DFT results

La/Nb-codoped HfO2 in the antipolar Pbca phase, 12.5 cation% La and 12.5 cation% Nb, unstressed, disorder represented by a single Hf24La4Nb4O64 quasirandom cell; HSE06 on r2SCAN+rVV10 geometries (remark: not checked against measurements); energy relative to the polar Pca21 phase 2.8 meV per formula unit
ZrO2 in the tetragonal P42/nmc structure with Y replacing 18.8% of the cations, charge-balanced by vacancies on 4.69% of the O sites, unstressed, disorder represented by a single Zr26Y6O61 quasirandom cell; PBEsol (remark: the same calculation in r2SCAN+rVV10 missed its lab check; the polar phase is strongly distorted; a more distorted form of the stress-free polar phase is lower; nearer to cubic than to tetragonal); energy relative to the polar Pca21 phase -69.2 meV per formula unit
antipolar Pbca polymorph of ZrO2 co-substituted with gadolinium (12.5% of metal sites) and germanium (6.25% of metal sites) and compensated by oxygen vacancies (3.12% of oxygen sites), unstressed, disorder represented by a single Zr26Gd4Ge2O62 quasirandom cell; PBEsol (remark: not checked against measurements; the polar phase is strongly distorted); energy relative to the polar Pca21 phase 4.9 meV per formula unit
Lu:HfO2 in the antipolar Pbca phase, 6.25 cation% Lu, with compensating V_O on 1.56% of O sites, unstressed, disorder represented by a single Hf30Lu2O63 quasirandom cell; r2SCAN (remark: not checked against measurements); energy relative to the polar Pca21 phase -11.9 meV per formula unit
P42/nmc HfO2 containing 6.25 cation% Y, compensating O vacancies on 1.56% and further uncompensated O vacancies on 1.56% of the O sites, unstressed, disorder represented by a single Hf30Y2O62 quasirandom cell; HSE06 on r2SCAN+rVV10 geometries (remark: the same calculation in r2SCAN+rVV10 missed its lab check; the tetragonal cell is distorted, and is tetragonal only on average); energy relative to the polar Pca21 phase 26.7 meV per formula unit
Zr-substituted HfO2 (monoclinic, P21/c) with a Zr cation fraction of 75%, unstressed, disorder represented by a single Zr24Hf8O64 quasirandom cell; PBEsol (remark: not checked against measurements); energy relative to the polar Pca21 phase -54.5 meV per formula unit
ZrO2 in the tetragonal P42/nmc structure with Mg replacing 6.25% of the cations, charge-balanced by vacancies on 3.12% of the O sites, unstressed, disorder represented by a single Zr30Mg2O62 quasirandom cell; HSE06 on r2SCAN+rVV10 geometries (remark: the same calculation in r2SCAN+rVV10 missed its lab check); energy relative to the polar Pca21 phase -8.3 meV per formula unit
monoclinic ZrO2, space group P21/c, doped with antimony (6.25% of cation sites) and containing 1.56% compensating oxygen vacancies, unstressed, disorder represented by a single Zr30Sb2O63 quasirandom cell; r2SCAN (remark: not checked against measurements); energy relative to the polar Pca21 phase -34.6 meV per formula unit
monoclinic ZrO2, space group P21/c, doped with zinc (9.38% of cation sites) and containing 4.69% compensating oxygen vacancies, unstressed, disorder represented by a single Zr29Zn3O61 quasirandom cell; HSE06 on r2SCAN+rVV10 geometries (remark: not checked against measurements); energy relative to the polar Pca21 phase -59.1 meV per formula unit
ZrO2, tetragonal, S.G. P42/nmc, 3.12% of cation sites occupied by Sn, unstressed, disorder represented by a single Zr31SnO64 quasirandom cell; r2SCAN+rVV10 (remark: this method missed its lab check); energy relative to the polar Pca21 phase 26.2 meV per formula unit
antipolar Pbca polymorph of Hf0.5Zr0.5O2 co-substituted with gadolinium (6.25% of metal sites) and cerium (3.12% of metal sites) and compensated by oxygen vacancies (1.56% of oxygen sites), unstressed, disorder represented by a single Zr15Hf14Gd2CeO63 quasirandom cell; PBEsol (remark: not checked against measurements); energy relative to the polar Pca21 phase -5.8 meV per formula unit
antipolar orthorhombic (Pbca) ZrO2 with Y on 6.25% of the cation sites and compensating vacancies on 1.56% of the O sites, with the dopants filling adjacent cation planes in turn, normal to the polar phase's c axis, Zr30Y2O63 cell at its equilibrium lattice parameters; LDA (remark: not checked against measurements); energy relative to the polar Pca21 phase -10.8 meV per formula unit
Sn-doped monoclinic Hf0.5Zr0.5O2 (P21/c) with 6.25% of cation sites doped and uncompensated O vacancies on 3.12% of O sites, unstressed, disorder represented by a single Hf15Zr15Sn2O62 quasirandom cell; r2SCAN+rVV10 (remark: not checked against measurements); energy relative to the polar Pca21 phase -20.1 meV per formula unit
antipolar Pbca phase of Hf0.5Zr0.5O2 with 3.12% of anion sites occupied by N and 1.56% of O sites left vacant for charge compensation, unstressed, disorder represented by a single Hf16Zr16O61N2 quasirandom cell; PBEsol (remark: not checked against measurements); energy relative to the polar Pca21 phase -10.5 meV per formula unit
HfO2 in the tetragonal P42/nmc structure with La replacing 12.5% of the cations, charge-balanced by vacancies on 3.12% of the O sites, unstressed, disorder represented by a single Hf28La4O62 quasirandom cell; PBEsol (remark: the same calculation in r2SCAN+rVV10 missed its lab check; the tetragonal cell is distorted, and is tetragonal only on average; nearer to cubic than to tetragonal); energy relative to the polar Pca21 phase -16.0 meV per formula unit
Ca:Hf0.5Zr0.5O2 in the antipolar Pbca phase, 9.38 cation% Ca, with compensating V_O on 4.69% of O sites, unstressed, disorder represented by a single Zr15Hf14Ca3O61 quasirandom cell; HSE06 on r2SCAN+rVV10 geometries (remark: not checked against measurements; a more distorted form of the stress-free polar phase is lower); energy relative to the polar Pca21 phase -35.8 meV per formula unit
tetragonal (P42/nmc) Hf0.5Zr0.5O2 with Te on 3.12% of the cation sites, stress-free, one quasi-random Zr16Hf15TeO64 cell; HSE06 on r2SCAN+rVV10 geometries (remark: the same calculation in r2SCAN+rVV10 missed its lab check); energy relative to the polar Pca21 phase 61.0 meV per formula unit
Ga/Nb-codoped HfO2 in the antipolar Pbca phase, 12.5 cation% Ga and 12.5 cation% Nb, unstressed, disorder represented by a single Hf24Ga4Nb4O64 quasirandom cell; LDA (remark: not checked against measurements); energy relative to the polar Pca21 phase 4.3 meV per formula unit
tetragonal (P42/nmc) ZrO2:Ga,F with Ga at a cation-site fraction of 12.5% and F at an anion-site fraction of 6.25%, unstressed, disorder represented by a single Zr28Ga4O60F4 quasirandom cell; PBEsol (remark: the same calculation in r2SCAN+rVV10 missed its lab check); energy relative to the polar Pca21 phase -9.6 meV per formula unit
nonpolar Pbcn phase of HfO2 with 6.25% of the cations replaced by La, 6.25% by Sc and 3.12% of the O atoms removed for charge neutrality, unstressed, disorder represented by a single Hf28La2Sc2O62 quasirandom cell; r2SCAN+rVV10 (remark: not checked against measurements); energy relative to the polar Pca21 phase 72.2 meV per formula unit
P21/c monoclinic ZrO2 with 6.25% Al and 6.25% Y cation-site substitution and 3.12% compensating O-site vacancies, unstressed, disorder represented by a single Zr28Al2Y2O62 quasirandom cell; LDA (remark: not checked against measurements; a more distorted form of the stress-free polar phase is lower); energy relative to the polar Pca21 phase -41.5 meV per formula unit
HfO2 in the tetragonal P42/nmc structure with Pb replacing 6.25% of the cations, charge-balanced by vacancies on 3.12% of the O sites, unstressed, disorder represented by a single Hf30Pb2O62 quasirandom cell; r2SCAN (remark: the same calculation in r2SCAN+rVV10 missed its lab check; the tetragonal cell is distorted, and is tetragonal only on average); energy relative to the polar Pca21 phase 19.8 meV per formula unit
Cd:HfO2 in the antipolar Pbca phase, 9.38 cation% Cd, with compensating V_O on 4.69% of O sites, unstressed, disorder represented by a single Hf29Cd3O61 quasirandom cell; HSE06 on r2SCAN+rVV10 geometries (remark: not checked against measurements); energy relative to the polar Pca21 phase -7.6 meV per formula unit
tetragonal HfO2 in P42/nmc with Si at 3.12% of the cation sites and uncompensated O vacancies at 1.56% of the O sites, unstressed, disorder represented by a single Hf31SiO63 quasirandom cell; HSE06 on r2SCAN+rVV10 geometries (remark: the same calculation in r2SCAN+rVV10 missed its lab check); energy relative to the polar Pca21 phase 33.3 meV per formula unit